Q: What does r²SCAN give for florenskyite (TiFeP)?
A: The density is 5.93 g/cm³, the energy above competing phases is -80 meV/atom, the cohesive energy is 5.23 eV/atom and the states at Fermi level is 0.58 per eV per atom.

Q: What does r²SCAN give for SrCaSi2N4 [I-4]?
A: The density is 3.96 g/cm³ and the cohesive energy is 5.41 eV/atom.

Q: What does r²SCAN+U give for CaMn2O8 [P-3m1]?
A: The density is 2.82 g/cm³ and the energy above competing phases is 298 meV/atom.

Task: estimate the r²SCAN+D4 result for RhSCl [P63mc].
Answer: density 4.93 g/cm³

Q: What does r²SCAN give for Ag7O8 [Fm-3m]?
A: The density is 6.10 g/cm³, the energy above competing phases is 47 meV/atom, the cohesive energy is 2.95 eV/atom and the states at Fermi level is 0.50 per eV per atom.

Q: What does r²SCAN give for EuAu5 [P6/mmm]?
A: The density is 14.97 g/cm³, the energy above competing phases is -3 meV/atom, the cohesive energy is 3.69 eV/atom and the states at Fermi level is 0.41 per eV per atom.

Task: estimate the r²SCAN result for Th2Mn12P7 [P-6].
Answer: density 7.29 g/cm³, cohesive energy 4.25 eV/atom and states at Fermi level 0.44 per eV per atom

Task: estimate the r²SCAN+rVV10 result for germanium tetrahydride [P212121].
Answer: density 1.98 g/cm³, energy above competing phases 104 meV/atom and cohesive energy 2.58 eV/atom